Simulation summary

CeAsS [Pnma] by r²SCAN → log moment slope with log volume 0.74, hydrostatic bulk modulus 68.1 GPa
Al2Cu2Co2TiHf [#115] by r²SCAN → log moment slope with log volume 1.49, hydrostatic bulk modulus 151 GPa
MnGaCr4S8 [F-43m] by r²SCAN → log moment slope with log volume 0.49, hydrostatic bulk modulus 86.0 GPa
Ni$_{3}$PtO$_{6}$ [R3] by r2SCAN+U → log moment slope with log volume 1.00, hydrostatic bulk modulus 194 GPa